DFT results

magnesium diarsenate (space group P2$_{1}$/c)
functional: r²SCAN
density: 4.13 g/cm³
energy above competing phases: 26 meV/atom
cohesive energy: 4.66 eV/atom
observed: Mg2As2O7 (thortveitite type, C2/m): density 3.982 g/cm³ (directly measured density)

NaAlS2 (space group R-3m)
functional: HSE06
theoretical least direct gap: 4.12 eV

orthorhombic strontium tin oxide (space group Pnma)
functional: HSE06
theoretical band gap: 3.60 eV
observed: optical gap 4.06 eV (perovskite)

MgNi$_{7}$Hf$_{4}$O$_{16}$ (space group R$\bar{3}$m)
functional: HSE06
remark: the magnetic order is undecided
net magnetic moment: 0.50 μB/atom

MoIn31Sn16Te16 (space group P2)
functional: r²SCAN+rVV10
density: 5.53 g/cm³
energy above competing phases: 67 meV/atom
cohesive energy: 3.02 eV/atom
states at Fermi level: 0.00 per eV per atom

CdSi$_{12}$O$_{24}$ (space group Pm)
functional: r²SCAN
volume: 16.0 Å³/atom

Zr$_{7}$AgGa$_{2}$ (space group P4/mmm), neutral V$_{Zr}$ defect, μ_Zr at the Zr-rich limit
functional: PBEsol
formation energy: 1.81 eV

In$_{31}$Bi$_{29}$O (space group Cm)
functional: r²SCAN+rVV10
shear modulus: 13 GPa
Young's modulus: 35 GPa

YHf$_{2}$N$_{3}$ (10$\bar{1}$3) surface (space group P$\bar{3}$m1)
functional: r²SCAN
work function: 2.46 eV

YTi$_{6}$S$_{13}$Cl (0001) surface (space group R3)
functional: r²SCAN+rVV10
surface energy: 0.11 J/m2

NaNbN2 (space group R32)
functional: r²SCAN
formation energy: -0.92 eV/atom

Ni7Si (space group P4/mmm)
functional: r²SCAN
formation energy: -0.20 eV/atom

KBa$_{7}$Ni$_{9}$Ru$_{3}$Zn$_{4}$GeAs$_{15}$ (space group Pmm2)
functional: r²SCAN
formation energy: -0.72 eV/atom

KTlGa$_{2}$S$_{4}$ (space group C2/c)
functional: HSE06
theoretical band gap: 3.42 eV

MgMo$_{9}$Zn$_{7}$Al$_{18}$Ge (space group P1)
functional: r²SCAN
volume: 14.7 Å³/atom

CsSm63 (space group Fm-3m)
functional: r²SCAN
density: 7.27 g/cm³
states at Fermi level: 1.27 per eV per atom